Compound & Symmetry & System & Method & Remark & Result & experimental value \\
\hline
Au2 Cs1 K2 (100) surface & Cmc2$_{1}$ & slab thickness = 5.1 Å & HSE06 & - & near-Fermi-level density of states (DOS, window half-width ≈ 0.2 eV) 0.565 states/eV per atom & - \\
As2 La3 S1 & Immm & - & PBEsol & - & lowest zone-centre optic mode frequency (negative when imaginary) 90.91 cm-1 & - \\
Si1 Sn2 Sr6 (10$\bar{1}$0) surface & P$\bar{6}$2m & slab thickness = 22.4 Å & r2SCAN & - & work function 2.24 eV & - \\
Hf2NiAg3 & P4mm & (110) surface, 9.7 Å film & AM05 & - & near-Fermi-level density of states (DOS, window half-width ≈ 0.2 eV) 0.663 states/eV per atom; highest spin magnetic moment among all atomic sites 0.001 μB & - \\
Mn1 Mo1 O6 Te1 & - & 2D sheet & HSE03 & - & ionization potential (IP) 7.11 eV & - \\
Fe1 Rh1 Ti4 & P4/mmm & - & LDA & - & near-Fermi-level density of states (DOS, window half-width ≈ 0.4 eV) 1.013 states/eV per atom & - \\
Ca1 Ge1 P1 Rh2 & I4mm & neutral Ca vacancy, supercell size: 25 atoms, reference: pure elements & PBEsol & - & formation enthalpy 2.90 eV & - \\
Au1 Bi2 Sb1 & R$\bar{3}$m & - & optB86b-vdW & - & near-Fermi-level density of states (DOS, window half-width ≈ 0.2 eV) 0.478 states/eV per atom; Fermi-surface average of v$_{F}$ 11.71 10⁵ m/s & - \\
Ge5 Nb2 Si1 Ti1 & C2 & - & PET-OMat-S (machine-learned potential) & - & formation energy -0.38 eV atom⁻¹ & - \\
perovskite rubidium calcium hydride & - & Ca-site Ag, 1 out of 8 & PBEsol & - & total spin moment m$_{s}$ of the cell 1 μB; highest spin magnetic moment among all atomic sites 0.239 μB & - \\
triiron tetraselenide & R$\bar{3}$ & Se-site P (4-fold site), 1 out of 16 & N12 & doubtful: the average over energy may be far from the value at the Fermi level itself, and can even change the other way & near-Fermi-level density of states (DOS, window half-width ≈ 0.4 eV) 0.738 states/eV per atom; spin polarization P close to the Fermi level 1.58 % & - \\
Ga6 Se1 Te5 & Cm & - & r2SCAN+D3(BJ) & - & volume 29.5 Å3/atom & - \\
Rh1 Sb1 Se4 & C2/m & 2D sheet, 4-layer slab & LDA & - & computed band-gap energy 0.55 eV & - \\
GaAl2As3 & Pm & neutral As vacancy (site 1 of 6), 24-atom cell & r2SCAN & - & mean radial displacement of the defect's first coordination shell (positive outward) -0.134 Å; maximum host-atom displacement 0.400 Å & - \\
BiInF6 & R-3 & (11-20) surface, 11.7 Å film & PBEsol & - & electron affinity (EA) 4.44 eV & - \\
Hf2SnGeO8 & Cmm2 & N substituting for O (site 4 of 4), 1 in 32 & r2SCAN & - & total spin moment m$_{s}$ of the cell 1 μB; highest spin magnetic moment among all atomic sites 0.731 μB & - \\
carborundum & R3m & 2D sheet, number of layers: 1 & LDA & - & electron affinity (EA) 2.75 eV & SiC (6H, P63mc): electron affinity = 3.3 eV \\
rock-salt indium monoarsenide & - & As-site Br, 1 out of 16 & HSE03 & doubtful & near-Fermi-level density of states (DOS, window half-width ≈ 0.4 eV) 0.440 states/eV per atom & - \\
Ni5 V1 & - & (110)-oriented film, film thickness ~9 Å, {311}-oriented with respect to the parent cubic axes, Pd in place of the outermost Ni & vdW-DF2 & - & near-Fermi-level density of states (DOS, window half-width ≈ 0.2 eV) 0.843 states/eV per atom & - \\
La2SnI2 & P-3m1 & sheet, 2 layers & HSEsol & - & ionization potential (IP) 4.73 eV & - \\
Pd1 Si1 Ti1 & Pnma & Ti-site Bi, 1 out of 8 & SCAN+rVV10 & - & computed highest occupied to lowest unoccupied eigenvalue gap 0.000 eV & - \\
As2 Ba1 Ge2 & P4$_{2}$mc & As-site P, doped with 12.5% phosphorus & PBEsol & - & computed highest occupied to lowest unoccupied eigenvalue gap 0.045 eV & - \\
CaPtZnAl2 & I4mm & neutral O interstitial, 25-atom cell & r2SCAN & - & maximum host-atom displacement 0.146 Å & - \\
Ti2NAs & R3m & (11-20) surface, 9.4 Å film & SCAN+rVV10 & doubtful: it includes the strain energy of another functional's geometry & surface energy γ 2.11 J/m² & - \\
Rb2ZrSb2 & Ibam & - & PBEsol & - & m$_{e}$* 1.95 m0 & - \\
Au1 Cu1 In2 Te4 & I$\bar{4}$ & Au-site Cd, 1 out of 5 & PET-MAD-S 1.6+D3(BJ) (machine-learned potential) & - & substitution energy E$_{sub}$ -0.78 eV & - \\
Pt2 Si2 Zn1 (110) surface & C2/m & slab thickness = 16.5 Å & N12 & - & computed band-gap energy 0.00 eV & - \\
Ce2 H1 Li1 O3 (100) surface & Immm & slab thickness = 5.2 Å & BEEF-vdW & doubtful: it includes the strain energy of another functional's geometry & surface energy γ 1.25 J/m² & - \\
ordered BaZnSi$_{0.5}$Sn$_{0.5}$ (11$\bar{2}$0) surface & P$\bar{6}$m2 & slab thickness = 6.7 Å & r2SCAN & - & mean nearest-neighbour distance 2.768 Å; film thickness (nucleus to nucleus) 5.110 Å; shortest nearest-neighbor distance 2.365 Å & - \\
Ge1 La3 Pt3 & P$\bar{1}$ & neutral La vacancy (7-fold site), periodic cell with 28 atoms & HSE06 & - & near-Fermi-level density of states (DOS, window half-width ≈ 0.4 eV) 0.548 states/eV per atom & - \\
Cr1 N7 Ti4 Zr2 & I4/mmm & Ti-site Mn (site 1 of 2), doped with 12.5% manganese & r2SCAN+rVV10 & not the ground state & near-Fermi-level density of states (DOS, window half-width ≈ 0.4 eV) 0.373 states/eV per atom; spin polarization P close to the Fermi level -1.23 %; total spin moment m$_{s}$ of the cell 8.666 μB; highest spin magnetic moment among all atomic sites 3.751 μB & - \\
Ge1 Pd1 Pt2 & Fmmm & - & optB88-vdW & - & near-Fermi-level density of states (DOS, window half-width ≈ 0.4 eV) 0.360 states/eV per atom & - \\